Computed values

formula	symmetry	case	theory	result
NaLiMn$_2$Cl$_6$	R3	-	HSE06 hybrid DFT	computed VBM–CBM gap 5.1 eV
2H-MoTe2	P63/mmc	V substituting for Mo, 1 in 8	r²SCAN+rVV10	unit-cell parameter a 3.552 angstrom; c lattice constant 14.08 angstrom; ⟨d$_{NN}$⟩ (dopant site, 6-fold coordination) 2.682 angstrom; change in average atomic volume -0.148 %
Ti$_3$MoC$_3$N	Cm	-	GAM	density of states N(E) averaged over approximately E$_F$ ± 0.4 eV 0.379 states/eV per atom
CoPt2Cu	P4/mmm	(110) surface, 5.7 Å film	EAM (force field)	γ$_{surf}$ 2.5 J m-2